PbVO3Cl in Pnma, hole carriers by HSE06+SOC -> S (600 K, doping 1e+18 cm⁻³) 755 uV/K, S (600 K, doping 1e+19 cm⁻³) 557 uV/K, S (600 K, doping 1e+20 cm⁻³) 360 uV/K, S (600 K, doping 1e+21 cm⁻³) 172 uV/K
Na6WP4 in P63mc, calculated at 600 K by r²SCAN -> lattice thermal conductivity 1.1 W m⁻¹ K⁻¹, isotopically pure κ_ph 1.1 W m⁻¹ K⁻¹, lattice thermal conductivity at a crystallite size of 100 nm 0.91 W m⁻¹ K⁻¹, phononic thermal diffusivity 0.61 mm²/s, C_V 1.74 MJ/(m³ K), mode-heat-capacity-weighted average anharmonic linewidth as a percentage of frequency 5.3